With PBE0-D3(BJ), we obtain for gaseous MnCp(CO)2(CNMe) (CNMe: methyl isocyanide) a shortest Mn-C distance (centre to ligand) of 1.767 Å, a longest Mn-C distance (centre to ligand) of 2.139 Å, an intrinsic atomic orbital charge on the central Mn of 0.57 e and a Bader charge on the central Mn of 0.95 e. Calculations on gaseous Mn(MeCp)(CO)2⁻ (doublet, anion of: dicarbonyl(methylcyclopentadienyl)manganese) with ωB97X-D3(BJ) yield a shortest Mn-C distance (center to ligand) of 1.761 Å, a longest Mn-C distance (center to ligand) of 2.220 Å, a C-Mn-C angle of 89 degrees, a smallest C-Mn-MeCp angle of 135 degrees and a largest C-Mn-MeCp angle of 136 degrees. With ωB97X-D3(BJ), we obtain for gaseous Mn(CO)5⁻ (singlet, anion of: pentacarbonylmanganese) a shortest Mn-C distance (center to ligand) of 1.791 Å, a longest Mn-C distance (center to ligand) of 1.816 Å, a smallest C-Mn-C angle of 90 degrees and a largest C-Mn-C angle of 180 degrees. Calculations on gaseous Mn(EtCp)⁻ (sextet, anion of: (ethylcyclopentadienyl)manganese) with ωB97X-D3(BJ) yield a shortest Mn-C distance (center to ligand) of 2.750 Å and a longest Mn-C distance (center to ligand) of 2.768 Å.